First-principles data

Task: estimate the r2SCAN ΔSCF on r2SCAN+rVV10 geometries result for a C atom (in C6H17HfN3; bonded to 2 H, N and Hf) of the adsorbed product of the step O-Hf(NMe2)3* + O → O-Hf(NMe2)2(NMeCH2)* + OH (earlier: Hf(NMe2)4 binds at O-H and loses NMe2 as HNMe2) on hydroxylated monoclinic HfO2(-111), with 2.3 terminal OH and 2.3 bridging OH per nm² (coverage 0.76 per nm²) (remark: not checked against measurements; the product may have lower forms; about the mean of a spin-split line).
Answer: initial-state part of the C 1s shift (relative to C bonded to 3 H and N in gaseous Hf(NMe2)4, a mean over 8 such atoms) 0.70 eV

Task: estimate the r2SCAN ΔSCF on r2SCAN+rVV10 geometries result for a C atom (in C12H29N3Ta; bonded to 2 H, N and C; 4.0 Å above the adsorbate-free surface's top heavy atom) of the adsorbed product of the step O-H* + Ta(NtBu)(NEt2)3 → O-Ta(NtBu)(NEt2)2* + HNEt2 on La₂O₃(0001) (hexagonal, hydroxylated, 10.0 OH/nm²) (areal coverage of 0.83 per square nanometer) (remark: not checked against measurements; one of several forms of this termination; the surface is metastable, as it has a lower form; the product may have lower forms).
Answer: initial-state part of the C 1s shift (relative to C bonded to 2 H, N and C in gaseous Ta(NtBu)(NEt2)3, a mean over 6 such atoms) -0.96 eV